formula; symmetry; case; theory; remark; result
WMoIrAg; Pmm2; (010) surface, 11.2 Å film; v2-sregTM; -; density of electronic states g(E) within roughly 0.2 eV on either side of the Fermi level 0.872 states/eV per atom
Y2IrIn; P4/mmm; (110) surface, 12.1 Å film; optB88-vdW; doubtful; density of electronic states g(E) within roughly 0.2 eV on either side of the Fermi level 0.630 states/eV per atom
AuIn3Ti4 (110) surface; P4/mmm; film thickness 6.2 Å; DFT-LDA; -; density of electronic states g(E) within roughly 0.2 eV on either side of the Fermi level 1.382 states/eV per atom
AgAlCaY (110) surface; F-43m; film thickness 12.8 Å; HSE; -; density of electronic states g(E) within roughly 0.2 eV on either side of the Fermi level 0.563 states/eV per atom
Cr3Si4 (110) surface; I4/mmm; film thickness 8.5 Å; r²SCAN; -; density of electronic states g(E) within roughly 0.2 eV on either side of the Fermi level 0.437 states/eV per atom
Ca5Mg; P-6m2; -; MVS; -; density of electronic states g(E) within roughly 0.2 eV on either side of the Fermi level 1.033 states/eV per atom
Mg3Pt2Rh (10-10) surface; P-3m1; film thickness 11.4 Å; optB88-vdW; -; density of electronic states g(E) within roughly 0.2 eV on either side of the Fermi level 0.400 states/eV per atom
CrRu3 (11-20) surface; P-6m2; film thickness 5.3 Å; r²SCAN; -; density of electronic states g(E) within roughly 0.2 eV on either side of the Fermi level 1.058 states/eV per atom
AlIrTa; P-62m; -; HSE; -; density of electronic states g(E) within roughly 0.2 eV on either side of the Fermi level 0.289 states/eV per atom
In2Ga2STe3; R3m; (11-20) surface, 8.3 Å film; r²SCAN; -; density of electronic states g(E) within roughly 0.2 eV on either side of the Fermi level 0.235 states/eV per atom
SrCa2Ga2; P4/mbm; (101) surface, 7.7 Å film; GGA-PBEsol; doubtful; density of electronic states g(E) within roughly 0.2 eV on either side of the Fermi level 0.732 states/eV per atom
CoGaIrSc; F-43m; -; BLYP; -; "density of electronic states g(E) within roughly 0.2 eV on either side of the Fermi level 0.275 states/eV per atom; average vF 3.157 10⁵ m/s"
AgF5K (100) surface; C2/m; film thickness 8.5 Å; HSE; -; density of electronic states g(E) within roughly 0.2 eV on either side of the Fermi level 0.059 states/eV per atom
TaWN2; P3m1; (11-20) surface, 4.5 Å film; HSE03; doubtful: the cells may differ in a second way, such as a distortion that only some of them made, so their differences needn't come from the stated change; density of electronic states g(E) within roughly 0.2 eV on either side of the Fermi level 0.212 states/eV per atom
Pt3V2 (110) surface; I4/mmm; film thickness 7.6 Å; r2SCAN+SOC; -; density of electronic states g(E) within roughly 0.2 eV on either side of the Fermi level 1.106 states/eV per atom
Nb2Co3Sn; -; (10-10) film, about 9 Å thick (on the ordered crystal's own axes); BEEF-vdW; -; density of electronic states g(E) within roughly 0.2 eV on either side of the Fermi level 1.299 states/eV per atom
CHf2 (110) surface; Fd-3m; film thickness 8.1 Å; GGA-PBEsol; -; density of electronic states g(E) within roughly 0.2 eV on either side of the Fermi level 0.916 states/eV per atom
Hf2CoN2; I4/mmm; (001) surface, 5.8 Å film; HSE; -; "density of electronic states g(E) within roughly 0.2 eV on either side of the Fermi level 0.166 states/eV per atom; largest atomic spin magnetic moment 1.330 μ_B"
HfZrSe2Te2; Pm; sheet, 4 layers; DFT-LDA; -; density of electronic states g(E) within roughly 0.2 eV on either side of the Fermi level 0.164 states/eV per atom
MnPd8; I4/mmm; -; GGA-PBEsol; -; "density of electronic states g(E) within roughly 0.2 eV on either side of the Fermi level 1.390 states/eV per atom; spin polarization near the Fermi level 13.75 %; G_VRH 63.79 GPa; Hill-averaged Young's modulus 172.3 GPa; C11 300.3 GPa; C12 107.8 GPa"
C3Nb3Ti (11-20) surface; R3m; film thickness 4.6 Å; r²SCAN; -; density of electronic states g(E) within roughly 0.2 eV on either side of the Fermi level 0.660 states/eV per atom
Al3Nb2Zn (10-10) surface; P63/mmc; film thickness 4.4 Å; GGA-PBEsol; -; density of electronic states g(E) within roughly 0.2 eV on either side of the Fermi level 0.962 states/eV per atom
Ru12W (001) surface; Im-3; film thickness 10.7 Å; r²SCAN; -; density of electronic states g(E) within roughly 0.2 eV on either side of the Fermi level 1.192 states/eV per atom
In2La3Zn; P4/mmm; -; HSE; -; density of electronic states g(E) within roughly 0.2 eV on either side of the Fermi level 0.569 states/eV per atom
FeRhCu2; I-4m2; (100) surface, 3.7 Å film; GGA-PBEsol; -; "density of electronic states g(E) within roughly 0.2 eV on either side of the Fermi level 0.437 states/eV per atom; largest atomic spin magnetic moment 2.364 μ_B"
BaInMgSr (110) surface; F-43m; film thickness 5.8 Å; EV93; -; density of electronic states g(E) within roughly 0.2 eV on either side of the Fermi level 0.952 states/eV per atom
AuBa2Mg (110) surface; P4/mmm; film thickness 8.5 Å; rev-vdW-DF2; -; density of electronic states g(E) within roughly 0.2 eV on either side of the Fermi level 1.172 states/eV per atom
CoTh; -; (001) surface slab, approx. thickness 8 Å, Ru instead of the outermost Co; GGA-PBEsol; -; density of electronic states g(E) within roughly 0.2 eV on either side of the Fermi level 0.858 states/eV per atom
Al3CoCu2Sc2Zr (010) surface; Amm2; film thickness 5.7 Å; TM; -; density of electronic states g(E) within roughly 0.2 eV on either side of the Fermi level 0.902 states/eV per atom
CoFeGaRh (110) surface; F-43m; film thickness 6.2 Å; optPBE-vdW; -; "density of electronic states g(E) within roughly 0.2 eV on either side of the Fermi level 0.728 states/eV per atom; spin polarization near the Fermi level -44.56 %; largest atomic spin magnetic moment 2.969 μ_B"
Hf8Sn; I4/mmm; -; r2SCAN+SOC; -; density of electronic states g(E) within roughly 0.2 eV on either side of the Fermi level 0.936 states/eV per atom
BGaMn (100) surface; Cmmm; film thickness 8.4 Å; GGA-PBEsol; -; "density of electronic states g(E) within roughly 0.2 eV on either side of the Fermi level 0.355 states/eV per atom; spin polarization near the Fermi level 18.43 %; largest atomic spin magnetic moment 2.340 μ_B"